## Ge (Fd3̄m), C substituting for Ge at the 30° Shockley partial, Burgers vector 1/6⟨112⟩, line along ⟨110⟩, glide plane (111), core structure: glide set, with its core atoms paired along the line, one defect per 16.1 Å of line
HSE06 on r2SCAN geometries results
remark: the same calculation in r2SCAN missed its lab check in Si; an electronic state is unsure
binding energy to the dislocation (positive if they attract, Fermi level 0.11 eV above the valence band): 0.60 eV
binding energy to the dislocation (positive if they attract, Fermi level 0.61 eV above the valence band): 0.60 eV